Relaxed structures from a DFT study of O on N's site next to a vacancy of B in BN (F-43m)

They can include metastable forms, forms that only their symmetry keeps from distorting, and reference structures, such as a clean host or a free molecule. Many lattices were held, and may come from another functional. Learned potentials proposed many of the starting structures, and made any amorphous part.

A supercell with the defect (107 B, 107 N and 1 O atoms, charge +1, net moment 3 μB), relaxed in HSE06:
215
Lattice="0 10.8294 0 -10.8294 0 0 0 0 10.8294" pbc="T T T"
B -7.216 0.007 0.002
B -3.61 0.002 0.001
B -0.004 0.005 0.004
B -9.024 1.805 0
B -5.413 1.806 0
B -1.807 1.805 0.001
B -7.214 3.609 -0.001
B -3.61 3.608 0
B -0.003 3.602 0.002
B -9.013 5.407 0.009
B -5.413 5.41 -0.001
B -1.812 5.411 0.002
B -7.212 7.208 0.009
B -3.61 7.219 0
B -0.013 7.238 0.012
B -9.043 9.037 0.012
B -5.407 9.027 0.002
B -1.81 9.029 0.004
N -9.927 0.904 0.903
N -6.316 0.904 0.903
N -2.708 0.903 0.903
N -8.121 2.709 0.9
N -4.512 2.707 0.902
N -0.904 2.706 0.903
N -9.93 4.501 0.912
N -6.317 4.513 0.9
N -2.709 4.511 0.903
N -8.123 6.318 0.9
N -4.514 6.316 0.9
N -0.912 6.312 0.912
N -9.928 8.123 0.903
N -6.306 8.125 0.912
N -2.709 8.122 0.903
N -8.117 9.936 0.912
N -4.511 9.928 0.903
N -0.904 9.928 0.904
B -9.029 0.007 1.812
B -5.413 0.001 1.806
B -1.807 0.002 1.807
B -7.217 1.806 1.805
B -3.61 1.805 1.805
B -0.001 1.805 1.807
B -9.02 3.604 1.81
B -5.413 3.608 1.805
B -1.806 3.608 1.806
B -7.217 5.412 1.807
B -3.611 5.412 1.805
B -0.002 5.411 1.812
B -9.025 7.22 1.807
B -5.408 7.215 1.81
B -1.812 7.224 1.812
B -7.216 9.027 1.812
B -3.61 9.026 1.807
B -0.004 9.029 1.81
N -8.121 0.904 2.708
N -4.512 0.903 2.707
N -0.903 0.903 2.708
N -9.927 2.706 2.709
N -6.316 2.708 2.707
N -2.707 2.707 2.707
N -8.121 4.512 2.707
N -4.512 4.512 2.707
N -0.903 4.511 2.709
N -9.927 6.317 2.707
N -6.317 6.316 2.707
N -2.709 6.316 2.708
N -8.122 8.122 2.707
N -4.511 8.122 2.709
N -0.903 8.122 2.709
N -9.927 9.928 2.709
N -6.315 9.928 2.709
N -2.708 9.927 2.708
B -7.217 0.001 3.611
B -3.61 0.001 3.61
B -0.001 0.002 3.61
B -9.024 1.805 3.61
B -5.414 1.805 3.609
B -1.806 1.805 3.61
B -7.218 3.608 3.609
B -3.61 3.609 3.609
B -0.001 3.608 3.61
B -9.024 5.413 3.609
B -5.413 5.413 3.609
B -1.806 5.412 3.611
B -7.218 7.219 3.609
B -3.61 7.219 3.61
B 0 7.219 3.61
B -9.024 9.025 3.61
B -5.413 9.025 3.61
B -1.807 9.026 3.61
N -9.927 0.904 4.511
N -6.316 0.902 4.512
N -2.707 0.903 4.512
N -8.121 2.706 4.511
N -4.512 2.707 4.512
N -0.902 2.707 4.512
N -9.926 4.512 4.512
N -6.316 4.511 4.511
N -2.707 4.512 4.512
N -8.121 6.317 4.511
N -4.511 6.316 4.511
N -0.9 6.316 4.514
N -9.926 8.121 4.514
N -6.317 8.121 4.512
N -2.709 8.122 4.511
N -8.121 9.925 4.514
N -4.512 9.927 4.512
N -0.904 9.928 4.511
B -9.02 0.005 5.408
B -5.413 0.001 5.413
B -1.806 0.001 5.413
B -7.218 1.804 5.413
B -3.61 1.805 5.413
B -0.001 1.806 5.413
B -9.025 3.604 5.409
B -5.413 3.608 5.413
B -1.806 3.608 5.413
B -7.217 5.412 5.407
B -3.609 5.413 5.413
B 0.001 5.41 5.413
B -9.023 7.218 5.412
B -5.409 7.22 5.409
B -1.81 7.216 5.408
B -7.214 9.024 5.413
B -3.61 9.025 5.413
B -0.003 9.027 5.407
N -8.121 0.902 6.317
N -4.512 0.902 6.316
N -0.903 0.904 6.315
N -9.926 2.708 6.317
N -6.316 2.706 6.316
N -2.707 2.707 6.316
N -8.12 4.507 6.312
N -4.511 4.511 6.316
N -0.9 4.513 6.317
N -9.914 6.317 6.328
N -6.312 6.315 6.312
N -2.707 6.316 6.316
N -8.122 8.109 6.328
N -4.512 8.121 6.317
N -0.912 8.125 6.306
N -9.929 9.936 6.306
N -6.317 9.925 6.317
N -2.709 9.928 6.315
B -7.217 0.002 7.217
B -3.611 0.001 7.217
B -0.002 0.007 7.216
B -9.024 1.804 7.218
B -5.413 1.804 7.218
B -1.805 1.806 7.217
B -7.217 3.602 7.217
B -3.609 3.608 7.217
B 0.001 3.609 7.214
B -9.023 5.398 7.203
B -5.407 5.412 7.216
B -1.807 5.412 7.217
B -7.203 7.218 7.203
B -3.609 7.219 7.218
B -0.009 7.208 7.211
B -9.013 9.034 7.212
B -5.413 9.024 7.214
B -1.812 9.027 7.216
N -10.042 8.237 8.01
N -9.927 0.902 8.122
N -6.317 0.902 8.121
N -2.709 0.904 8.121
N -8.121 2.707 8.121
N -4.511 2.706 8.121
N -0.9 2.709 8.121
N -9.914 4.523 8.122
N -6.312 4.507 8.12
N -2.707 4.512 8.121
O -8.058 6.253 8.057
N -4.512 6.316 8.121
N -0.9 6.318 8.123
N -6.328 8.109 8.122
N -2.707 8.122 8.122
N -8.123 9.925 8.123
N -4.514 9.925 8.121
N -0.912 9.936 8.117
B -9.025 0.002 9.025
B -5.409 0.005 9.02
B -1.812 0.007 9.029
B -7.218 1.804 9.024
B -3.61 1.805 9.024
B 0 1.805 9.024
B -9.023 3.607 9.022
B -5.409 3.604 9.025
B -1.81 3.604 9.02
B -7.203 5.398 9.023
B -3.609 5.413 9.024
B -0.01 5.407 9.013
B -5.412 7.218 9.022
B -1.807 7.22 9.025
B -7.212 9.034 9.013
B -3.61 9.025 9.024
B -0.012 9.037 9.043
N -8.122 0.902 9.927
N -4.511 0.904 9.926
N -0.903 0.904 9.927
N -9.926 2.709 9.926
N -6.317 2.708 9.926
N -2.709 2.706 9.926
N -8.122 4.523 9.914
N -4.512 4.512 9.926
N -0.912 4.501 9.929
N -6.328 6.317 9.914
N -2.707 6.317 9.927
N -4.514 8.121 9.926
N -0.903 8.123 9.928
N -9.928 9.928 9.928
N -6.306 9.936 9.929
N -2.709 9.928 9.927
N -10.042 6.205 10.042
N -8.01 8.237 10.042

A supercell with the defect (107 B, 107 N and 1 O atoms, charge +1, net moment 1 μB), relaxed in HSE06:
215
Lattice="0 10.8294 0 -10.8294 0 0 0 0 10.8294" pbc="T T T"
B -7.218 0.007 0.002
B -3.611 0.002 0.001
B -0.005 0.006 0.005
B -9.024 1.806 0.001
B -5.413 1.805 0
B -1.807 1.806 0.001
B -3.61 3.609 0
B -0.002 3.603 0.003
B -9.012 5.407 0.01
B -1.811 5.413 0.003
B -7.219 7.203 0.005
B -3.611 7.219 0
B -0.012 7.238 0.014
B -9.045 9.038 0.013
B -5.41 9.026 0.001
B -1.81 9.029 0.004
N -9.928 0.905 0.904
N -6.316 0.904 0.902
N -2.708 0.903 0.903
N -8.121 2.709 0.9
N -4.512 2.707 0.902
N -0.904 2.707 0.904
N -9.929 4.502 0.912
N -6.317 4.512 0.9
N -2.709 4.511 0.903
N -8.123 6.317 0.902
N -4.515 6.316 0.899
N -0.912 6.314 0.914
N -9.93 8.125 0.905
N -6.312 8.125 0.908
N -2.709 8.123 0.903
N -8.119 9.937 0.912
N -4.512 9.927 0.903
N -0.904 9.929 0.904
B -9.029 0.007 1.812
B -5.414 0.001 1.806
B -1.807 0.002 1.807
B -7.218 1.806 1.805
B -3.61 1.805 1.805
B -0.002 1.806 1.807
B -9.02 3.604 1.811
B -5.413 3.608 1.805
B -1.806 3.609 1.806
B -7.216 5.411 1.808
B -3.611 5.413 1.805
B -0.002 5.412 1.813
B -9.026 7.22 1.809
B -5.411 7.214 1.809
B -1.812 7.224 1.812
B -7.218 9.027 1.811
B -3.611 9.026 1.806
B -0.005 9.03 1.811
N -8.121 0.904 2.708
N -4.512 0.902 2.707
N -0.903 0.903 2.708
N -9.927 2.707 2.709
N -6.316 2.707 2.706
N -2.707 2.707 2.707
N -8.121 4.512 2.707
N -4.512 4.512 2.706
N -0.903 4.511 2.709
N -9.927 6.317 2.708
N -6.317 6.316 2.707
N -2.709 6.316 2.709
N -8.122 8.122 2.707
N -4.512 8.122 2.708
N -0.904 8.123 2.71
N -9.928 9.928 2.71
N -6.316 9.927 2.708
N -2.708 9.927 2.708
B -7.218 0 3.611
B -3.61 0 3.61
B -0.001 0.003 3.61
B -9.024 1.805 3.61
B -5.413 1.804 3.609
B -1.806 1.805 3.61
B -7.217 3.608 3.609
B -3.609 3.609 3.609
B 0 3.608 3.611
B -9.024 5.413 3.609
B -5.412 5.412 3.609
B -1.805 5.413 3.611
B -7.218 7.219 3.609
B -3.61 7.218 3.61
B 0 7.22 3.611
B -9.024 9.025 3.611
B -5.413 9.025 3.61
B -1.807 9.026 3.61
N -9.927 0.904 4.511
N -6.316 0.902 4.512
N -2.707 0.903 4.512
N -8.12 2.706 4.51
N -4.511 2.707 4.511
N -0.902 2.708 4.512
N -9.926 4.512 4.512
N -6.315 4.511 4.51
N -2.706 4.512 4.512
N -8.121 6.316 4.511
N -4.51 6.316 4.511
N -0.899 6.316 4.515
N -9.926 8.121 4.514
N -6.317 8.121 4.512
N -2.708 8.122 4.512
N -8.121 9.924 4.514
N -4.512 9.926 4.512
N -0.904 9.928 4.512
B -9.02 0.006 5.409
B -5.413 0 5.413
B -1.806 0.001 5.413
B -7.217 1.804 5.413
B -3.609 1.805 5.413
B 0 1.806 5.413
B -9.024 3.604 5.409
B -5.412 3.608 5.413
B -1.805 3.608 5.413
B -10.828 5.41 5.414
B -7.216 5.411 5.406
B -3.608 5.413 5.413
B -9.022 7.218 5.412
B -5.409 7.219 5.409
B -1.809 7.215 5.41
B -7.214 9.023 5.414
B -3.61 9.025 5.413
B -0.001 9.027 5.408
N -8.121 0.903 6.316
N -4.512 0.902 6.316
N -0.903 0.905 6.316
N -9.926 2.708 6.317
N -6.315 2.706 6.315
N -2.706 2.708 6.316
N -8.119 4.505 6.31
N -4.51 4.511 6.316
N -0.899 4.513 6.318
N -9.912 6.317 6.329
N -6.311 6.315 6.31
N -2.706 6.316 6.317
N -8.122 8.109 6.328
N -4.512 8.121 6.317
N -0.908 8.126 6.31
N -9.929 9.937 6.307
N -6.317 9.925 6.317
N -2.709 9.928 6.316
B -7.216 0.003 7.216
B -3.611 0 7.218
B -0.002 0.008 7.217
B -9.024 1.804 7.218
B -5.412 1.804 7.217
B -1.805 1.807 7.217
B -10.828 3.609 7.215
B -7.216 3.602 7.216
B -3.608 3.608 7.217
B -9.018 5.397 7.202
B -5.407 5.411 7.216
B -1.806 5.412 7.217
B -7.203 7.213 7.202
B -3.609 7.219 7.219
B -0.004 7.206 7.216
B -9.012 9.035 7.212
B -5.414 9.023 7.214
B -1.811 9.027 7.218
N -10.034 8.239 8.02
N -9.927 0.903 8.122
N -6.317 0.902 8.121
N -2.709 0.904 8.121
N -8.121 2.707 8.121
N -4.51 2.706 8.121
N -0.9 2.71 8.121
N -9.912 4.524 8.122
N -6.311 4.506 8.12
N -2.706 4.512 8.121
O -8.052 6.245 8.051
N -4.512 6.316 8.121
N -0.898 6.319 8.124
N -6.33 8.108 8.122
N -2.707 8.122 8.122
N -8.123 9.926 8.122
N -4.515 9.924 8.121
N -0.912 9.938 8.118
B -9.026 0.004 9.025
B -5.41 0.004 9.019
B -1.812 0.007 9.029
B -7.218 1.804 9.024
B -3.61 1.805 9.023
B 0 1.806 9.024
B -9.022 3.607 9.023
B -5.409 3.604 9.024
B -1.809 3.605 9.02
B -7.203 5.397 9.018
B -3.609 5.414 9.024
B -0.004 5.411 9.011
B -5.413 7.217 9.022
B -1.806 7.221 9.026
B -7.218 9.03 9.008
B -3.611 9.025 9.024
B -0.012 9.039 9.043
N -8.122 0.903 9.927
N -4.512 0.903 9.927
N -0.904 0.905 9.928
N -9.926 2.709 9.926
N -6.317 2.707 9.926
N -2.708 2.707 9.927
N -8.122 4.523 9.914
N -4.512 4.512 9.926
N -0.908 4.505 9.931
N -6.33 6.317 9.913
N -2.707 6.317 9.927
N -4.515 8.121 9.925
N -0.903 8.124 9.929
N -9.93 9.93 9.929
N -6.312 9.933 9.93
N -2.709 9.928 9.927
N -10.035 6.215 10.044
N -8.03 8.23 10.034
B -7.214 3.609 10.828
B -5.414 5.41 10.828
